DFT results

gas-phase reaction IrCl(cod) → Ir(cod) + Cl, cod: 1,5-cyclooctadiene / a collision-limit estimate on ωB97M(2)//PBE0-D3(BJ) (remark: not checked against measurements) / upper limit of log10 k∞ (k∞ in s⁻¹) at 200 °C -33.9 / upper limit of log10 k∞ (k∞ in s⁻¹) at 300 °C -25.0 / upper limit of log10 k∞ (k∞ in s⁻¹) at 400 °C -18.7
gas-phase reaction WOF4(OH2) → WOF4 + H2O / a collision-limit estimate on ωB97M(2)//PBE0-D3(BJ) (remark: not checked against measurements) / upper limit of log10 k∞ (k∞ in s⁻¹) at 200 °C 8.4 / upper limit of log10 k∞ (k∞ in s⁻¹) at 300 °C 9.8 / upper limit of log10 k∞ (k∞ in s⁻¹) at 400 °C 10.7
gas-phase reaction HfCl3(NHtBu) → HfCl3 + NHtBu / a collision-limit estimate on r²SCAN-D4//PBE0-D3(BJ) (remark: not checked against measurements) / upper limit of log10 k∞ (k∞ in s⁻¹) at 200 °C -26.0 / upper limit of log10 k∞ (k∞ in s⁻¹) at 300 °C -18.0 / upper limit of log10 k∞ (k∞ in s⁻¹) at 400 °C -12.4
gas-phase reaction ZnClI → ZnI + Cl / a collision-limit estimate on CCSD(T)//PBE0-D3(BJ) (remark: not checked against measurements) / upper limit of log10 k∞ (k∞ in s⁻¹) at 200 °C -30.1 / upper limit of log10 k∞ (k∞ in s⁻¹) at 300 °C -21.9 / upper limit of log10 k∞ (k∞ in s⁻¹) at 400 °C -16.1
gas-phase reaction Sr(EtCp)2 → Sr(EtCp) + EtCp / a collision-limit estimate on ωB97M(2)//PBE0-D3(BJ) (remark: not checked against measurements) / upper limit of log10 k∞ (k∞ in s⁻¹) at 200 °C -20.7 / upper limit of log10 k∞ (k∞ in s⁻¹) at 300 °C -13.6 / upper limit of log10 k∞ (k∞ in s⁻¹) at 400 °C -8.5
gas-phase reaction TeMe(OiPr) → TeMe + OiPr / a collision-limit estimate on CCSD(T)//PBE0-D3(BJ) (remark: not checked against measurements; spin-orbit coupling is treated only roughly) / upper limit of log10 k∞ (k∞ in s⁻¹) at 200 °C -6.2 / upper limit of log10 k∞ (k∞ in s⁻¹) at 300 °C -1.9 / upper limit of log10 k∞ (k∞ in s⁻¹) at 400 °C 1.2
the gas-phase reaction Ge(CF3)4 → Ge(CF3)3 + CF3 / a collision-limit estimate on PBE0-D3(BJ) (remark: not checked against measurements) / upper limit of log10 k∞ (k∞ in s⁻¹) at 200 °C -11.1 / upper limit of log10 k∞ (k∞ in s⁻¹) at 300 °C -5.6 / upper limit of log10 k∞ (k∞ in s⁻¹) at 400 °C -1.7
gas-phase reaction IrCp(C2H4)2 → Ir(C2H4)2 + Cp / a collision-limit estimate on r²SCAN-D4//PBE0-D3(BJ) (remark: not checked against measurements) / upper limit of log10 k∞ (k∞ in s⁻¹) at 200 °C -16.7 / upper limit of log10 k∞ (k∞ in s⁻¹) at 300 °C -10.2 / upper limit of log10 k∞ (k∞ in s⁻¹) at 400 °C -5.7
gas-phase reaction WI5 → WI4 + I / a collision-limit estimate on ωB97M(2)//PBE0-D3(BJ) (remark: not checked against measurements) / upper limit of log10 k∞ (k∞ in s⁻¹) at 200 °C 1.6 / upper limit of log10 k∞ (k∞ in s⁻¹) at 300 °C 4.1 / upper limit of log10 k∞ (k∞ in s⁻¹) at 400 °C 5.8
gas-phase reaction [SiCl2]2 → 2 SiCl2 / a collision-limit estimate on r²SCAN-D4//PBE0-D3(BJ) (remark: not checked against measurements) / upper limit of log10 k∞ (k∞ in s⁻¹) at 200 °C 6.3 / upper limit of log10 k∞ (k∞ in s⁻¹) at 300 °C 8.3 / upper limit of log10 k∞ (k∞ in s⁻¹) at 400 °C 9.7
gas-phase reaction Ba(allyl)2 → Ba(allyl) + allyl / a collision-limit estimate on PBE0-D3(BJ) (remark: not checked against measurements) / upper limit of log10 k∞ (k∞ in s⁻¹) at 200 °C -6.6 / upper limit of log10 k∞ (k∞ in s⁻¹) at 300 °C -2.2 / upper limit of log10 k∞ (k∞ in s⁻¹) at 400 °C 0.9
gas-phase reaction ScCl → Sc + Cl / a collision-limit estimate on CCSD(T)//PBE0-D3(BJ) (remark: not checked against measurements; a ground state's spin is unsure; the program warned about an electronic state) / upper limit of log10 k∞ (k∞ in s⁻¹) at 200 °C -32.9 / upper limit of log10 k∞ (k∞ in s⁻¹) at 300 °C -24.5 / upper limit of log10 k∞ (k∞ in s⁻¹) at 400 °C -18.5